First-principles data

| Formula | Space group | Case | Functional | Remark | Segregation energy (on the lowest site in the fault, negative if bound) [eV] |
|---|---|---|---|---|---|
| elemental ruthenium | No. 194 | interstitial B at the coherent twin boundary on (10-11) | RPBE on r2SCAN geometries | not checked against measurements | -0.431 |
| carborundum | No. 216 | interstitial Na at the antiphase boundary on (110), after shear displacement parallel to the boundary plane, starting from the ideal structure, defect charge q = +1 | PBEsol on r2SCAN geometries | not checked against measurements | -0.624 |